Computed values

- W substituting for Al at the Σ5 (310)[001] symmetric tilt grain boundary in NiAl with the CsCl structure, one impurity atom per 0.78 nm²: DFT-r2SCAN (remark: not checked against measurements) solute segregation energy to the energetically preferred site from a substitutional site in bulk NiAl (negative if bound) -0.41 eV
- Ba-alloyed SrTiO₃ perovskite with 1 Ba on the Sr sublattice per 4 formula units, (001)-oriented film under 0% biaxial strain, space group Pm, pseudocubic axes with a ≤ b: DFT-PBEsol (remark: not checked against measurements; for one orientation of the dopants) unit-cell dimension a 3.918 Å, unit-cell dimension b 3.918 Å, lattice parameter c 3.916 Å, V/Z 60.11 Å^3, avg. ∠M–X–M (X = anion linking MX₆ octahedra) 174.8 deg, maximum deviation of the cell angles from 90° 0.1 deg
- amorphous In-Ga-Zn oxide (In:Ga:Zn = 1:3:2), O atom (bonded to 3 Ga at 1.86 to 1.99 Å), defect-free, quenched sample 3: HSE06 on r2SCAN geometries (remark: such values missed their lab check; a learned potential made the glass) nuclear quadrupole coupling constant C_Q of ¹⁷O 4.82 MHz
- lone W ad-atom directly on ZrN(100), with no layer in between, prior to any reaction with the substrate: r2SCAN+rVV10 (remark: this method missed its lab check) adatom adsorption energy vs. free atom, sign chosen so that positive means bound 4.08 eV
- W(110) (clean surface), methoxytrimethylsilane adsorbed, 1.13 nm² periodic slab model: optB88-vdW//r2SCAN+rVV10 (remark: not checked against measurements) energy change on adsorption of the intact molecule (negative if bound) -0.88 eV
- amorphous In-Zn mixed oxide with a molar In-to-Zn ratio of 1:1, O atom (bonded to 3 In and 1 Zn; 2.49 Å from the defect) at an O vacancy holding one H (charge -1; as H on metal; the missing O was bonded to 4 In; nearest metals In at 1.9 Å, In at 2.1 Å, In at 2.3 Å, In at 2.6 Å and Zn at 3.1 Å): LAK on r2SCAN geometries (remark: such values missed their lab check; a learned potential made the glass; it may ionize in a larger cell; metals trap two of the electrons, and in HSE06 such forms are almost never as stable as charge +1) nuclear quadrupole coupling constant C_Q of ¹⁷O 2.43 MHz
- CH₂C(CH₂)NC(CH₃)NCCH₂* decomposition to CH₃C(N)NC(CH₂)CH₂* + CH₂C* on an Ni-terminated δ-Ni₂Si(100) slab with axes labelled so that b < a < c: harmonic transition-state theory on RPBE//rev-vdW-DF2 base-10 logarithm of the forward reaction rate constant in s⁻¹ at 200 °C 1.2, base-10 logarithm of the forward reaction rate constant in s⁻¹ at 300 °C 3.4, base-10 logarithm of the forward reaction rate constant in s⁻¹ at 400 °C 5.0, log10 of the backward rate constant in site⁻¹ s⁻¹ at 300 °C and unit coverages 0.2
- ferroelectric LiTaO3 (R3c), interstitial Cl: r2SCAN with HSE06 band edges (remark: a lower state may be missing; a further charge may be stable) maximum stable charge state, q_max 5 e, lowest stable charge state -1 e
- an isolated pair of neutral Sr and Pd atoms, lowest electronic state found, relative to the separate atoms: scalar-relativistic LDA (remark: not checked against measurements) two-body interaction energy at 0.3 Å separation 10425.1 eV, two-body interaction energy at 0.35 Å separation 7078.9 eV, two-body interaction energy at 0.4 Å separation 5021.4 eV, two-body interaction energy at 0.45 Å separation 3526.7 eV, two-body interaction energy at 0.5 Å separation 2540.1 eV, two-body interaction energy at 0.6 Å separation 1431.3 eV
- Mo(110) (clean surface), reaction H2 → H* + H*, 1.12 nm² periodic slab model: r2SCAN+rVV10 H-H distance at the transition state, for a bond that the reaction breaks 1.06 Å, lower bound on the imaginary frequency along the reaction coordinate at the transition state 772 cm-1, zero-point correction to the TS energy referenced to the separated reactants -0.01 eV
- oxygen adatom on a single layer of GaS in vacuum, with no substrate: rev-vdW-DF2 (remark: the same atoms are lower as another defect; not checked against measurements) neutral-state formation energy with gaseous O₂ as the reference phase -0.29 eV
- bare Ru(0001), O atom (bonded to C, and to 2 Ru of the surface) of intact adsorbed benzaldehyde, coverage 0.99 per nm²: r2SCAN ΔSCF on r2SCAN+rVV10 geometries (remark: its lab check passed, but had no case like this) oxygen 1s electron binding energy below the Fermi level after calibration against a single experimental peak 530.50 eV
- an O vacancy with added 2 H near the interface of amorphous Al2O3 on amorphous InGaZnO4, 1.4 Å into the amorphous Al2O3 from interface 2: HISS (remark: one site in one model; not checked against measurements) passivation energy gain relative to 2 free H atoms (positive = bound), for charge 0 both with and without the added atoms 5.06 eV
- otherwise H-covered 4H-SiC(000-1) with bilayer steps, reaction SiH2Cl* + H* → SiH2* + HCl(g) (elimination from an adsorbed fragment; the group's Cl leaves with the other site's H, and its Si atom bonds to that site) at two neighbouring atoms of a step's edge (Si-SiH2Cl and Si-H), 2.62 nm² cell: r2SCAN+rVV10 R(Cl-H) in the transition-state geometry, new bond 1.72 Å, transition-state interatomic distance of the Si–Si bond made in the reaction 2.72 Å, transition-state interatomic distance of the Si–Cl bond broken in the reaction 3.07 Å, transition-state interatomic distance of the Si–H bond broken in the reaction 1.97 Å, lower-bound estimate of the transition structure's imaginary frequency 759 cm-1
- gas-phase dissociative electron attachment e⁻ + hmds → (CH3)3SiN + SiMe3⁻, parent molecule: bis(trimethylsilyl)aminyl radical: PBE0-D3(BJ)//ωB97X-D3(BJ) (remark: not checked against measurements) thermodynamic threshold energy at 0 K 3.54 eV
- monoclinic zirconia, interstitial cobalt: DD-RSH-CAM (remark: a lower state may be missing; less sure for a partly filled d or f shell; a charge may not be stable; the carriers may be the host's own; this method missed its lab check) (4+/3+) transition level above the valence band 0.09 eV, (4+/3+) transition level below the conduction band 6.20 eV